an unsupported (001) nanosheet comprising 8 cationic layers of t-Hf0.5Zr0.5O2 (P42/nmc) (indexed on a 3.6 × 3.6 × 5.2 Å cell, Hf and Zr in alternate planes, in-plane lattice relaxed, with areas as cut, bare) was studied in one-shot HSE06 on r2SCAN+rVV10 orbitals and geometries (remark: not checked against measurements; the film left that phase as it relaxed, and what it became depends on the search), where its slab energy in excess of the bulk crystal divided by the total area of both surfaces equals 0.804 J m⁻² and its E − E(bulk monoclinic P21/c) equals 286.4 meV per cation.

Within PBEsol on r2SCAN+rVV10 geometries, an isolated slab with 8 metal-atom layers built from bulk ferroelectric Pca21 ZrO2 in the (101) orientation (polar axis c, with 2 × (OH⁻ added on the positive face and H⁺ added on the negative face) per 37 Å² cell) (remark: not checked against measurements; includes the effect of the field from its faces' net charge; it may have no barrier to the lower form; only metastable) is found to have a surface excess energy per unit area relative to the parent crystal and gaseous H2O at 0 K, averaged over both sides of 0.931 J m⁻², a relative energy ΔE taking the bulk m-phase (P21/c) and isolated H2O at 0 K as zero of 321.5 meV per cation and a reaction energy relative to the bare film per pair of charges added to the surfaces, with uptake of H2O (negative if favorable) of -1.974 eV.

Within r2SCAN+rVV10, a free-standing (101) film of 16 cation layers cut from polar orthorhombic (Pca21) HfO2 (polar axis c, bare, faces named by its polarization as cut) (remark: not checked against measurements; the film left that phase as it relaxed, and what it became depends on the search; the phase may yet survive in DFT; a lower form may have been missed) is found to have a slab energy in excess of the bulk crystal divided by the total area of both surfaces of 2.455 J m⁻², an E − E(bulk monoclinic P21/c) of 393.4 meV per cation and an E_vac(P+ face) − E_vac(P− face) of -0.31 eV.